We ran RPBE on rescaled r2SCAN geometries on a free-standing (001) slab, 1.75 nm thick, of dinickel silicide (Pnma) (30-atomic-layer slab, Ni-terminated on both sides, unrelaxed spacing of 0.64 Å to the subsurface Si layer) (remark: this method missed its lab check on elements' work functions) and found that its Φ is 4.52 eV.

We ran HISS on O_i near the a-HfO2/a-In3GaZn2O8 interface (4.3 Å into the amorphous In3GaZn2O8 from interface 2, bonded to 2 In + 2 Zn at charge +2, bonded to 3 In + 1 Zn at charge -2, Fermi level at the VBM of amorphous In3GaZn2O8, against O2 molecules) (remark: one site in one model; the defect moves or rebonds away from this site; not checked against measurements) and found that its formation energy (q = +1) is -0.77 eV.

When a Ga atom (bonded to 4 O; 3.12 Å from the defect) (the higher in coupling of 2 such) at an O vacancy holding one H (charge -1; as H on metal; the missing O was bonded to 2 Ga and 1 Zn; nearest metals Ga at 1.6 Å, Ga at 1.6 Å, Zn at 2.3 Å, Ga at 2.9 Å and Ga at 3.1 Å) in a-Ga-Zn-O (cation ratio Ga:Zn = 5:1) is calculated with r2SCAN meta-GGA (remark: such values missed their lab check; a learned potential made the glass; metals trap two of the electrons), the ⁷¹Ga QCC (C_Q) is 14.6 MHz and the electric-field-gradient (EFG) asymmetry η is 0.41.

We ran optB86b-vdW on a 180°-twisted heterobilayer of MgCl2 atop HfS2 with the stacking sequence AbC BaC (sites labeled bottom to top, uppercase for anions and lowercase for cations, strained to the same lattice parameter) (remark: not checked against measurements) and found that its calculated electronic band gap is 1.19 eV.

When vacancy-mediated migration of Os in molybdenum monocarbide (P-6m2) (occupying the C lattice site, associated with a missing C atom) is calculated with optB86b-vdW on r2SCAN geometries (remark: the same calculation in r2SCAN missed its lab check), the diffusion activation energy at constant vacancy concentration is 1.77 eV.

We ran r2SCAN meta-GGA on vacancy-mediated migration of Bi in titanium diboride (P6/mmm) (occupying the Ti lattice site, associated with a missing Ti atom) and found that its Bader charge of Bi in the lowest-energy configuration is 1.00 e, its m_Bi, lowest-energy state is 0 μB, its defect-induced volume change upon relaxation, lowest-energy state is 11.0 Å^3, its nearest bismuth-boron separation in the lowest-energy state is 2.40 Å and its nearest bismuth-titanium separation in the lowest-energy state is 2.92 Å.

When P replacing Sb in ordered AlSb0.125As0.875 (F-43m) (alloy with ordered site occupancies) is calculated with DD-RSH-CAM, the shortest P–Al bond length, q = 0 is 2.38 Å and the P dopant offset from the lattice site at q = 0 is 0.00 Å.

When the etch step (*NH)2(*O)Si(OH) + HF(g) + NH3(g) → (*NH)2(*O)SiF + H2O(g) + NH3(g) (HF replacing OH, with NH3 as the proton's relay) on a-Si2N2O slab carrying 1.7 NH2, 3.4 OH and 3.4 NH per nm² of surface (at the Si atom initially bonded to two O (1.62, 1.66 Å) and two N (1.70, 1.73 Å), 1.62 Å bond cleaved, 1.18 nm² surface cell) is calculated with RPBE//r2SCAN+rVV10 (remark: r2SCAN+rVV10 missed its lab check on barriers; a higher saddle may lie on the way; its edge-sharing tetrahedra may be unusually reactive; one patch of a glass that a learned potential made; one site of one small amorphous model; the saddle covers only a later part of the step; the saddle covers only part of the step; the surface is metastable, as it has a lower form), the reverse barrier from the adsorbed products is 0.84 eV.

When Au replacing Ni in nickel disilicide (Fm-3m) is calculated with r2SCAN meta-GGA (remark: not checked against measurements), the defect formation energy of dissolved Au, chemical potentials fixed by bulk Au and bulk Ni is 2.91 eV.

When an Al-vacancy complex (Al_C–V_C) in cubic diamond (carbon) (charge 0, spin 1/2, about Cs symmetry, nucleus: Al with 6 C at 1.98 to 2.06 Å, part of the defect, 2.06 Å from the atom with the most spin) is calculated with PBEsol on HSE06 geometries, the ²⁷Al nuclear quadrupole coupling constant (NQCC) is 1.67 MHz and the net spin within the atom's Voronoi cell is 0.033 electrons.

When Pt on Zn's site in wurtzite ZnO (P63mc) (net spin 1 μB at charge +1 and 0 μB at charge 0) is calculated with r2SCAN meta-GGA (remark: the spin is unsure; from an extrapolated curve; such barriers missed their lab check, and real ones can be far lower), the classical barrier for hole capture at charge state 0 (configuration-coordinate diagram) is 0.01 eV.

When Cr on B's site in Al7BN8 (Cm) (an ordered alloy) is calculated with HSE06 hybrid DFT (remark: this method missed its lab check), the most positive thermodynamically stable charge state is 1 e.

When the Be–Si complex (Be_B–Si_B) in h-boron nitride (P6_3/mmc) (at the measured lattice, charge +1, spin 1/2, about C1 symmetry, nucleus: Si with 4 N at 1.63 to 1.99 Å, part of the defect, 4.06 Å from the atom with the most spin) is calculated with PBEsol on HSE06 geometries, the net spin within the atom's Voronoi cell is 0.001 electrons.

We ran PBEsol at r2SCAN's lattice on the Mo–O complex (Mo_In–O_i) in bixbyite indium oxide (Ia-3) (charge +1, C1 symmetry, local vibrational mode: the 2nd highest of 6) (remark: its lab check passed, but had no case like this) and found that its mode frequency (harmonic) is 700 cm⁻¹.

When F replacing O in ordered Hf0.5Zr0.5O2 (Pc) (1Hf+2Zr-coordinated O site (mean 2.11 Å), net spin polarization 1 μB in the 0 charge state and 0 μB in the -1 charge state) is calculated with HISS (remark: such barriers missed their lab check, and real ones can be far lower), the classical barrier for electron capture at charge state 0 (configuration-coordinate diagram) is 0.26 eV.

When the Mg–Si complex (Mg_Al–Si_Al) in aluminum nitride (charge +1, spin 1/2, about C1 symmetry, nucleus: Al with 4 N at 1.87 to 1.91 Å, 1.91 Å from the atom with the most spin) is calculated with PBEsol on HSE06 geometries, the ²⁷Al nuclear quadrupole coupling constant (NQCC) is 4.64 MHz and the net spin within the atom's Voronoi cell is -0.001 electrons.

We ran DFT-LDA on a bilayer of GaSe-type GaInS2 (S-Ga-In-S from the bottom) on HfSe2 sliding from AbC AccA to AbC BaaB stacking (sites labeled bottom to top, uppercase for anions and lowercase for cations, strained to the same lattice parameter) (remark: not checked against measurements) and found that its τ_max out of AbC AccA stacking is 418 MPa.

When Re replacing Y in yttrium aluminum garnet (YAG) is calculated with r2SCAN with HSE06 band edges (remark: spin-orbit coupling matters here, and is left out; less sure for a partly filled d or f shell; a charge may not be stable; an unsure finite-size correction; the carriers may be the host's own; the host's gap may be too narrow), the trap level Et − Ev (4+/3+) is 0.06 eV and the trap depth Ec − Et (4+/3+) is 6.20 eV.

We ran HSE06 hybrid DFT on the Al–Mn complex (Al_Ga–Mn_Ga) in gallium nitride (charge +1, spin 3/2, about C1 symmetry, nucleus: N with 1 Mn at 1.88 Å and 3 Ga at 2.00 to 2.01 Å, 1.88 Å from the atom with the most spin) and found that its ¹⁴N principal hyperfine coupling constant (smallest in magnitude) is -0.72 MHz, its principal component of A(¹⁴N) with the second-largest magnitude is -2.20 MHz, its ¹⁴N hyperfine A-tensor eigenvalue with the largest absolute value is -8.98 MHz and its core spin-polarisation contribution to the ¹⁴N Fermi contact term is 2.12 MHz.

When Al(CH3)2Cl* → Al(CH3)Cl* + CH3* over IrAl(110) terminated by Al and Ir, PF3 precoverage 2.9 nm⁻² (slab cell with a surface area of 1.02 nm²) is calculated with rev-vdW-DF2 (remark: this method missed its lab check on clean surfaces' barriers; the saddle has no imaginary mode on a rigid slab), the transition-state energy referenced to the vapor-phase reactant is -1.44 eV.

We ran PBEsol ΔSCF on r2SCAN+rVV10 geometries on a surface Co atom (bonded to H and 9 Co; 0.1 Å above the adsorbate-free surface's top heavy atom) beside intact adsorbed SiH(NMe2)3 on bare Co(0001) surface (1.19 nm⁻² coverage) (remark: its lab check passed, but had no case like this; its calibration, in a metal, may not carry over; at best metastable, as a reacted form is lower; about the mean of a spin-split line) and found that its BE(Co 2p3/2) relative to the Fermi edge with single-line experimental calibration is 778.21 eV.

We ran r2SCAN meta-GGA on an O atom (bonded to 1 In and 2 Ga; 2.75 Å from the defect) at an O vacancy holding one H (charge +1; as H on metal; the missing O was bonded to 1 In and 2 Ga; nearest metals Ga at 1.8 Å, Ga at 2.0 Å, In at 2.6 Å, In at 3.3 Å and In at 3.3 Å) in a-In-Ga-O (cation ratio In:Ga = 2:1) (remark: such values missed their lab check; a learned potential made the glass) and found that its nuclear quadrupole coupling constant C_Q of ¹⁷O is 5.39 MHz and its electric-field-gradient (EFG) asymmetry η is 0.40.

When Se-for-anion substituted Pca21 HfO2, 6.25% of the anion sites (zero stress, Hf32O60Se4 supercell, single domain, axis 1 ∥ long axis, axis 3 ∥ P (fluorite reference)) is calculated with r2SCAN meta-GGA (remark: not checked against measurements), the piezoelectric tensor element e33 is -1.42 C/m2, the piezoelectric tensor element e31 is -1.24 C/m2, the piezoelectric tensor element e32 is -0.74 C/m2, the piezoelectric tensor element e15 is -0.13 C/m2 and the piezoelectric tensor element e24 is 0.45 C/m2.

We ran detailed balance with unit sticking on RPBE//rev-vdW-DF2 on PH3 adsorbed on Al-terminated Ni2Al3(10-11) (remark: the same calculation in rev-vdW-DF2 missed its lab check on binding energies) and found that its log10 of the thermal desorption rate constant k_des in s⁻¹ at 200 °C is 12.1, its log10 of the thermal desorption rate constant k_des in s⁻¹ at 300 °C is 12.5 and its log10 of the thermal desorption rate constant k_des in s⁻¹ at 400 °C is 12.8.